Simulation summary

At the r2SCAN+rVV10 level, the antimony–vanadium anti-site defect pair in monoclinic VSbS₄ in C2/m (charge: 0) shows an energy to exchange two nearby atoms of 0.67 eV.

At the r²SCAN level, the (101) face of strontianite (SrCO₃) in Pnma (terminated by 2 O, with SrC beneath) shows an outer atoms move out from slab middle (O) of -0.09 Å.

According to r2SCAN+U, a random alloy of Ni0.75Cu0.25O in Fm-3m has a volume of 9 Å³/atom.

At the r2SCAN with HSE06 band edges level, antimony-site oxygen in marcasite-type RuSb₂ (under the most favorable growth conditions for the defect) (remark: further charges may be stable) shows a formation energy with Fermi level in mid gap of 2.88 eV.